Computed values

According to ωB97X-D3(BJ), gaseous FeCp(SiH3)(CO) (name: carbonyl(cyclopentadienyl)(silyl)iron) has a Hirshfeld charge q(Fe) of 0.10 e, a Hirshfeld partial charge on the cyclopentadienyl (Cp) ligand of 0.04 e, a total charge of the silyl moiety in the Hirshfeld scheme of -0.11 e, a total Hirshfeld charge of the carbon monoxide ligand of -0.02 e, a Hirshfeld spin population on the Fe atom of 2.03 and a Hirshfeld spin population on the Cp ligand of 0.06.

According to ωB97X-D3(BJ), gaseous FeCp(CO)⁺ (quintet, cation of: carbonyl(cyclopentadienyl)iron) (remark: a ground state's spin is unsure) has a Hirshfeld charge q(Fe) of 0.47 e, a Hirshfeld partial charge on the cyclopentadienyl (Cp) ligand of 0.24 e, a total Hirshfeld charge of the carbon monoxide ligand of 0.29 e, a Hirshfeld spin population on the Fe atom of 3.49, a Hirshfeld spin population on the Cp ligand of 0.41 and a Hirshfeld spin density on the CO ligand of 0.10.

At the ωB97X-D3(BJ) level, gaseous FeCpCl (name: chloro(cyclopentadienyl)iron) shows a Hirshfeld charge q(Fe) of 0.40 e, a Hirshfeld partial charge on the cyclopentadienyl (Cp) ligand of -0.10 e, a Hirshfeld charge q(Cl) of -0.30 e, a Hirshfeld spin population on the Fe atom of 3.56, a Hirshfeld spin population on the Cp ligand of 0.29 and a Hirshfeld spin population on the Cl atom of 0.15.

At the ωB97X-D3(BJ) level, gaseous Fe(CO)(NO)2⁺ (doublet, cation of: carbonyldinitrosyliron) shows a Hirshfeld charge q(Fe) of 0.45 e, a total Hirshfeld charge of the carbon monoxide ligand of 0.27 e, a least positive Hirshfeld charge on one nitrosyl ligand of 0.13 e, a most positive Hirshfeld charge on one nitrosyl ligand of 0.16 e, a Hirshfeld spin population on the Fe atom of 2.80 and a Hirshfeld spin density on the CO ligand of 0.05.

At the ωB97X-D3(BJ) level, gaseous Fe(C2H4)(CO)3 (name: tricarbonyl(ethylene)iron) (remark: a ground state's spin is unsure) shows a Hirshfeld charge q(Fe) of 0.01 e, a net Hirshfeld charge on the ethylene ligand of 0.07 e, a lowest net charge of one carbonyl ligand from Hirshfeld population analysis of -0.05 e, a Hirshfeld charge of the most positive CO ligand of -0.02 e, a Hirshfeld spin population on the Fe atom of 1.83 and a Hirshfeld spin population on the ethylene ligand of 0.12.

According to ωB97X-D3(BJ), gaseous Fe(OH)2 (name: dihydroxoiron) has a Hirshfeld charge q(Fe) of 0.55 e, a Hirshfeld group charge of each hydroxido ligand of -0.28 e, a Hirshfeld spin population on the Fe atom of 3.70 and a ρ_spin per OH ligand (Hirshfeld) of 0.15.

At the ωB97X-D3(BJ) level, gaseous FeCl2⁻ (quartet, anion of: iron dichloride) shows a Hirshfeld charge q(Fe) of -0.12 e, a Hirshfeld atomic charge of each Cl of -0.44 e, a Hirshfeld spin population on the Fe atom of 2.88 and a Hirshfeld spin density on each chlorine atom of 0.06.

At the ωB97X-D3(BJ) level, gaseous Fe(OH)(Me-amd)⁻ (quartet, rearranged, anion of: (N,N'-dimethylacetamidinato)(hydroxo)iron) shows a Hirshfeld charge q(Fe) of -0.03 e and a Hirshfeld spin population on the Fe atom of 2.93.

At the ωB97X-D3(BJ) level, gaseous FeCpCl(CO)⁺ (quartet, cation of: carbonylchloro(cyclopentadienyl)iron) shows a Hirshfeld charge q(Fe) of 0.33 e, a Hirshfeld partial charge on the cyclopentadienyl (Cp) ligand of 0.53 e, a Hirshfeld charge q(Cl) of -0.11 e, a total Hirshfeld charge of the carbon monoxide ligand of 0.25 e, a Hirshfeld spin population on the Fe atom of 2.87 and a Hirshfeld spin population on the Cp ligand of -0.12.

According to ωB97X-D3(BJ), gaseous Fe(PF3)3 (name: tris(trifluorophosphine)iron) has a Hirshfeld charge q(Fe) of -0.01 e, a Hirshfeld charge on each trifluorophosphine ligand of 0.00 e, a Hirshfeld spin population on the Fe atom of 1.96 and a Hirshfeld spin population on each trifluorophosphine ligand of 0.01.

At the ωB97X-D3(BJ) level, gaseous Fe(C2H4)(CO)3⁻ (doublet, anion of: tricarbonyl(ethylene)iron) shows a Hirshfeld charge q(Fe) of -0.09 e, a net Hirshfeld charge on the ethylene ligand of -0.30 e, a lowest net charge of one carbonyl ligand from Hirshfeld population analysis of -0.22 e, a Hirshfeld charge of the most positive CO ligand of -0.18 e, a Hirshfeld spin population on the Fe atom of 1.00 and a Hirshfeld spin population on the ethylene ligand of -0.01.

At the ωB97X-D3(BJ) level, gaseous FeCl(CO)3 (name: tricarbonylchloroiron) (remark: a ground state's spin is unsure) shows a Hirshfeld charge q(Fe) of 0.10 e, a Hirshfeld charge q(Cl) of -0.28 e, a lowest net charge of one carbonyl ligand from Hirshfeld population analysis of 0.00 e, a Hirshfeld charge of the most positive CO ligand of 0.09 e, a Hirshfeld spin population on the Fe atom of 1.12 and a Hirshfeld spin population on the Cl atom of -0.01.